First-principles data

We ran hybrid DFT (HSE06) on Se_Cl (site 2 of 4) in gallium(I) tetrachloroaluminate [P2_1/c] (1 in 16) (remark: doubtful: it includes the strain energy of another functional's geometry) and found that its substitutional energy is 2.3 eV.